Simulation summary

Formula & Case & Method & Remark & Result \\
\hline
an adlayer of CH3C on Si-terminated ZrSi2(021) (axes c < a < b) & 0.92 nm² cell & r²SCAN+rVV10//rev-vdW-DF2 & not checked against measurements & average formation energy per adsorbate with respect to CH$_4$ and H$_2$ gases, 1.1 adsorbates/nm² 1.62 eV; average formation energy per adsorbate with respect to CH$_4$ and H$_2$ gases, 2.2 adsorbates/nm² 1.63 eV; average formation energy per adsorbate with respect to CH$_4$ and H$_2$ gases, 3.3 adsorbates/nm² 1.64 eV; average formation energy per adsorbate with respect to CH$_4$ and H$_2$ gases, 4.4 adsorbates/nm² 1.81 eV; average formation energy per adsorbate with respect to CH$_4$ and H$_2$ gases, 5.5 adsorbates/nm² 1.94 eV; average formation energy per adsorbate with respect to CH$_4$ and H$_2$ gases, 6.6 adsorbates/nm² 2.04 eV \\
the aqueous cleavage of the Si-H bond of Si(OSiH3)(SiH3)(OH)-H (a cluster model of silicon with oxygen) by HF2⁻ & 3 further explicit waters, etchant at 1 mol/L, associative path & PBE0-D3(BJ)/SMD//B3LYP-D4 & this method missed its lab check & Gibbs free energy of activation ΔG‡ at 25 °C for the greatest climb from the reactants or any previously reached minimum 48.7 kJ/mol; lg(k/s⁻¹) per bond from Eyring theory at 25 °C and c(etchant) = 1 mol/L 4.3 \\